First-principles data

Q: What does hybrid DFT (HSE06) give for Te on Si's site in diamond cubic Si [Fd-3m] (charge +1, spin 1/2, about Td symmetry, nucleus: Si with 4 Si at 2.35 to 2.36 Å, 3.87 Å from the atom with the most spin, mean of 12 alike) (remark: probably depends on the cell's size; sensitive to the k-mesh; the isotropic part lacks core polarization)?
A: The ²⁹Si A-tensor principal component of least magnitude is -1.53 MHz, the median-magnitude eigenvalue of A(²⁹Si) is -1.66 MHz and the largest-magnitude principal value of the ²⁹Si hyperfine tensor is -3.32 MHz.

Task: estimate the hybrid DFT (HSE06) result for Hf on Si's site next to interstitial O in α-quartz SiO2 [P3221] (charge -1, spin 1/2, about C1 symmetry, nucleus: Si with 4 O at 1.59 to 1.63 Å, 2.96 Å from the atom with the most spin) (remark: the isotropic part lacks core polarization).
Answer: ²⁹Si A-tensor principal component of least magnitude 0.40 MHz, median-magnitude eigenvalue of A(²⁹Si) 1.64 MHz and largest-magnitude principal value of the ²⁹Si hyperfine tensor 1.69 MHz

Task: estimate the hybrid DFT (HSE06) result for Si on C's site next to a vacancy of C in 4H-SiC [P63mc] (4H polytype, charge +1, spin 1/2, on the quasi-cubic site of C and the quasi-cubic site of C, about C1 symmetry, nucleus: Si with 4 Si at 2.16 to 2.21 Å, part of the defect, 3.5 Å from the atom with the most spin) (remark: the isotropic part lacks core polarization).
Answer: ²⁹Si A-tensor principal component of least magnitude 0.69 MHz, median-magnitude eigenvalue of A(²⁹Si) 1.01 MHz and largest-magnitude principal value of the ²⁹Si hyperfine tensor -12.1 MHz

Q: What does hybrid DFT (HSE06) give for interstitial C in zinc-blende SiGe [F-43m] (an ordered alloy, charge +1, spin 1/2, about C2v symmetry, nucleus: Si with 4 Ge at 2.39 to 2.40 Å, 9.17 Å from the atom with the most spin, mean of 4 alike) (remark: sensitive to the k-mesh; the isotropic part lacks core polarization)?
A: The ²⁹Si A-tensor principal component of least magnitude is -3.90 MHz, the median-magnitude eigenvalue of A(²⁹Si) is -4.09 MHz and the largest-magnitude principal value of the ²⁹Si hyperfine tensor is -5.06 MHz.

Q: What does hybrid DFT (HSE06) give for the C–Ge complex (C_N–Ge_Si) in β-Si3N4 [#176] (charge 0, spin 1/2, on the N site with 3 Si at a mean 1.73 Å, about Cs symmetry, nucleus: Si with 4 N at 1.72 to 1.75 Å, 3.45 Å from the atom with the most spin, mean of 2 alike) (remark: the isotropic part lacks core polarization)?
A: The ²⁹Si A-tensor principal component of least magnitude is 1.53 MHz, the median-magnitude eigenvalue of A(²⁹Si) is 2.92 MHz and the largest-magnitude principal value of the ²⁹Si hyperfine tensor is 2.97 MHz.

Q: What does hybrid DFT (HSE06) give for the P–H complex (P_Si–H_i) in sinoite (Si2N2O) (charge -1, spin 1/2, about C1 symmetry, nucleus: Si with 1 O at 1.62 Å and 3 N at 1.73 to 1.74 Å, 3.11 Å from the atom with the most spin) (remark: this charge is never the stable one; the isotropic part lacks core polarization)?
A: The ²⁹Si A-tensor principal component of least magnitude is -16.5 MHz, the median-magnitude eigenvalue of A(²⁹Si) is -16.9 MHz and the largest-magnitude principal value of the ²⁹Si hyperfine tensor is -21.5 MHz.

Task: estimate the hybrid DFT (HSE06) result for an oxygen–silicon divacancy (V_O–V_Si) in zircon-type HfSiO4 (charge -3, spin 1/2, about Cs symmetry, nucleus: Si with 4 O at 1.62 Å, 3.64 Å from the atom with the most spin) (remark: the isotropic part lacks core polarization).
Answer: ²⁹Si A-tensor principal component of least magnitude -19.0 MHz, median-magnitude eigenvalue of A(²⁹Si) -19.0 MHz and largest-magnitude principal value of the ²⁹Si hyperfine tensor -21.9 MHz

Task: estimate the hybrid DFT (HSE06) result for a Si-site vacancy (V_Si) in zircon-type ZrSiO4 (charge -3, spin 1/2, about Cs symmetry, nucleus: Si with 4 O at 1.62 to 1.63 Å, 3.74 Å from the atom with the most spin) (remark: this charge is never the stable one; the isotropic part lacks core polarization).
Answer: ²⁹Si A-tensor principal component of least magnitude -21.9 MHz, median-magnitude eigenvalue of A(²⁹Si) -22.2 MHz and largest-magnitude principal value of the ²⁹Si hyperfine tensor -30.3 MHz